DFT results

compound  system  functional  remark  BE(Co 2p3/2) relative to the Fermi edge with single-line experimental calibration [eV]
adsorbate-free Co (0001) facet  surface Co atom (bonded to 9 Co, and to C of the adsorbate; 0.1 Å above the adsorbate-free surface's top heavy atom; one of 2 alike) beside the adsorbed product of the step Co(C5H5)(CO)* → Co(C5H5)* + CO* (earlier: CoCp(CO)2 dissociates at its bond to CO), adsorbate coverage of 1.19 per nm²  RPBE ΔSCF on r²SCAN+rVV10 geometries  its lab check passed, but had no case like this; its calibration, in a metal, may not carry over; the product may have lower forms; about the mean of a spin-split line  778.67